Computed values

A neutral Ga interstitial (Ga_i) in InGaO3 (No. 148) (vs. pure elements, 40 atoms/cell) was studied in MACE-MPA-0 (machine-learned potential), where its E_form equals 3.60 eV.
A neutral As vacancy (VAs) in indium arsenide (InAs) (No. 156) ((0001) biaxial strain ε = +2%, 36-atom cell, In-rich limit) was studied in DFT-PBEsol (remark: doubtful), where its E_form equals 1.97 eV.
Within MACE-MPA-0 (machine-learned potential), a neutral In vacancy (VIn) in InAlO3 (No. 12) (vs. pure elements, 30 atoms/cell) is found to have an E_form of 8.42 eV.
Within DFT (r2SCAN), a neutral H interstitial (H_i) in fluorite-type lutetium dihydride (No. 225) (hydrogen-rich, 24 atoms/cell) is found to have an E_form of -0.24 eV.
Within revPBE, a neutral Sc vacancy in LiScO2 (I41/amd) (32-atom cell, from the pure elements) (remark: doubtful: it includes the strain energy of another functional's geometry) is found to have an E_form of 12.77 eV.
A neutral Th-on-Rh antisite (next to 3 Ga and 6 Th) in ThRhGa (P31m) (27-atom cell, from the pure elements) was studied in SevenNet-0 (machine-learned potential), where its E_form equals 3.52 eV.
Neutral Sc on the Lu site (ScLu) in LuScNi2Sb2 (No. 160) (vs. pure elements, 24 atoms/cell) was studied in DFT-PBE (remark: doubtful: it includes the strain energy of another functional's geometry), where its E_form equals -0.20 eV.
Within DFT (r2SCAN), neutral Si on the C site (SiC) (site 6 of 6) in PbSiC2 (No. 156) (vs. pure elements, 36 atoms/cell) (remark: doubtful: it includes the strain energy of another functional's geometry) is found to have an E_form of 1.49 eV.
A neutral B interstitial (B_i) in orthorhombic ruthenium diboride (boron-rich, 24 atoms/cell) was studied in LAK (remark: doubtful: it includes the strain energy of another functional's geometry), where its E_form equals 3.27 eV.
A neutral C vacancy (next to 5 Hf and 1 Ta) in Hf4TaC5 (I4/m) (30-atom cell, from the pure elements) was studied in DFT-PBEsol, where its E_form equals 1.19 eV.
A neutral I vacancy (next to 1 Ag and 3 Cu) in AgCuI2 (P3m1) (36-atom cell, from the pure elements) was studied in DFT-PBE (remark: doubtful: it includes the strain energy of another functional's geometry), where its E_form equals 3.07 eV.
Within DFT-PBEsol, a neutral C vacancy (VC) (site 1 of 2) in Ti3Ta3Al2C4 (No. 164) (vs. pure elements, 48 atoms/cell) (remark: doubtful) is found to have an E_form of 2.67 eV.